Simulation summary

KNa4BaSb3 (P4/mmm) by r²SCAN+rVV10 -> crystal density 3.82 g/cm³, crystal binding energy relative to isolated atoms 2.46 eV/atom
AuKF4 (P4/mcc) by r2SCAN meta-GGA -> crystal density 4.79 g/cm³, crystal binding energy relative to isolated atoms 3.21 eV/atom [experimental value: AuKF4 (KBrF4 type, I4/mcm): density = 5.07 g/cm³ (powder, X-ray density)]